We ran DFT-r2SCAN on AuCu₂GaS₄ [I4̄2m] (remark: doubtful: two programs disagree under PBEsol) and found that its minimum first-shell coordination distance d_min of Ga is 2.286 Å and its distance from Ga to its farthest first-shell neighbor is 2.286 Å.

We ran DFT-r2SCAN on Ga₂Al₄P₅As [Cm] and found that its minimum first-shell coordination distance d_min of Ga is 2.357 Å and its distance from Ga to its farthest first-shell neighbor is 2.426 Å.

We ran DFT-r2SCAN on ordered ScGa₂Al₀.₅In₀.₅O₆ [C2] and found that its minimum first-shell coordination distance d_min of Ga is 1.823 Å and its distance from Ga to its farthest first-shell neighbor is 1.893 Å.

When Ga₄SbBi₃ [R3m] ([11̄00], [0001] shear strain component = +2.25%) is calculated with DFT-r2SCAN (remark: doubtful: the differences between the cells may be largely numerical noise or rounding), the minimum first-shell coordination distance d_min of Ga is 2.664 Å and the distance from Ga to its farthest first-shell neighbor is 2.751 Å.